Simulation summary

When Co6LiP4 (P-6m2) (-1% biaxial strain in the (11-20) plane) is calculated with DFT-PBE, the out-of-plane strain normal to (11-20) is 0.758 %.
When wurtzite InAs (P63mc) (-1% biaxial strain in the (11-20) plane) is calculated with DFT-PBEsol, the out-of-plane strain normal to (11-20) is 0.838 %.
When Al2AsSb (R3m) (+2% biaxial strain in the (11-20) plane) is calculated with DFT-PBE, the out-of-plane strain normal to (11-20) is -1.060 %.
We ran DFT-PBE on Ga2InP3 (P3m1) (-1.2% biaxial strain in the (11-20) plane) and found that its out-of-plane strain normal to (11-20) is 0.725 %.